Calculations on SbSe$_2$ (space group #12) with r²SCAN+rVV10 yield a shear modulus of 13.5 GPa, a Young's modulus of 34.5 GPa, a Poisson ratio of 0.28, a density of 5.46 g/cm³, a hydrostatic bulk modulus of 22.4 GPa and a universal anisotropy index of 3.5. With r²SCAN+rVV10, we obtain for telluronevskite (Bi$_3$TeSe$_2$) (space group #164) an electrons per atom (filled shells, Bi 6s) of 1.9, a band centre from the Fermi level (filled shells, Bi 6s) of -11.03 eV, an electrons per atom (filled shells, Bi 6p) of 2.7, an electrons per atom (filled shells, Te 5s) of 1.9, a band centre from the Fermi level (filled shells, Te 5s) of -11.42 eV and an electrons per atom (filled shells, Te 5p) of 4.3. Calculations on the Cu-Ag compound Cu$_9$Ag (space group #65) with DFT-r2SCAN yield an interband ε2 (3 eV) of 6.5 and an interband ε2 (5 eV) of 6.4. With DFT-r2SCAN, we obtain for Cu$_4$Ba$_2$Te$_4$O$_{11}$Cl$_4$ (space group #2) a distance to the next valence band of its spin of 0.02 eV. Calculations on Tl$_3$AmSe$_3$ (thallium americium selenide) (space group #11) with r²SCAN+rVV10 yield a mean Bader charge (Tl) of 0.48 e, a mean Bader charge (Am) of 1.60 e and a mean Bader charge (Se) of -1.01 e. Calculations on PdPaBr$_6$ (palladium protactinium bromide) (space group #12) with r²SCAN+rVV10 yield a calculated least direct gap of 0.86 eV and a calculated band gap with spin-orbit coupling of 0.80 eV. Calculations on Ce3Pd3Bi4 (space group I-43d) with r²SCAN+rVV10 yield a states at the Fermi level per eV per atom of its element (Ce 5d) of 0.50, a states at the Fermi level per eV per atom of its element (Ce 4f) of 1.31, a states at the Fermi level per eV per atom of its element (Pd 4d) of 0.21, a states at the Fermi level per eV per atom of its element (Bi 6s) of 0.017 and a states at the Fermi level per eV per atom of its element (Bi 6p) of 0.53. Calculations on V3CrFe2 (space group Cmmm) with DFT-r2SCAN yield an elastic constant (C44) of 91.4 GPa, an elastic constant (C55) of 89.5 GPa and an elastic constant (C66) of 102 GPa. Calculations on KBaVO$_4$ (potassium barium vanadium oxide) (space group #62) with DFT-r2SCAN (remark: elastically unstable) yield an elastic constant (C11) of 90.6 GPa, an elastic constant (C12) of 33.6 GPa, an elastic constant (C13) of 38.2 GPa, an elastic constant (C22) of 82.2 GPa, an elastic constant (C23) of 32.3 GPa and an elastic constant (C33) of 92.3 GPa. With DFT-r2SCAN, we obtain for the Li-Au-Al compound LiAuAl (space group #194) a states at the Fermi level of 0.27 per eV per atom. Calculations on Mg$_2$Fe$_3$P (magnesium iron phosphide) (space group #166) with DFT-r2SCAN yield a field gradient Vzz (P) of -2.80 ×10²¹ V/m² and a field gradient's asymmetry (P) of 0.00. Calculations on Li$_4$Au$_2$CdGe (lithium gold cadmium germanide) (space group #115) with DFT-r2SCAN yield a formation energy of -0.46 eV per atom. With r²SCAN+rVV10 shifted to the HSE06 gap, we obtain for Rb$_2$HgTiS$_4$ (rubidium mercury titanium sulfide) (space group #70) a refractive index at long wavelengths of 2.16, an electronic permittivity of 4.68, a refractive index at 589 nm of 2.30, a birefringence at long wavelengths of 0.089, a birefringence at 589 nm of 0.082 and a Abbe number of 10. Calculations on the Rb-Cd-In compound RbCdIn$_6$ (space group #123) with DFT-r2SCAN yield a states at the Fermi level per eV per atom of its element (Cd 4d) of 0.006, a states at the Fermi level per eV per atom of its element (In 5s) of 0.047 and a states at the Fermi level per eV per atom of its element (In 5p) of 0.29. Calculations on the La-Ag-Ga compound LaAg$_3$Ga (space group #8) with DFT-r2SCAN yield an absorption of a small sphere in water (400 to 700 nm) of 23 μm²/μm³ and an absorption of a small sphere in water (700 to 1350 nm) of 4.5 μm²/μm³. With DFT-r2SCAN, we obtain for the Y-Co-Pd-Al compound Y$_2$CoPdAl$_4$ (space group #38) a colour CIELAB (L*) of 77, a colour CIELAB (a*) of 3, a colour CIELAB (b*) of 0.00 and a colour CIELAB (C*) of 3.